| Crystal | Symmetry | Case | Method | Calculated E<sub>gap</sub> [eV] |
|---|---|---|---|---|
| Cs<sub>2</sub>K<sub>2</sub>CdP<sub>2</sub> | R-3m, #166 | - | HSE06 | 1.36 |
| RbPtF<sub>6</sub> | R-3, #148 | same cell size and shape as KPtF<sub>6</sub> | HSE12 | 0.00 |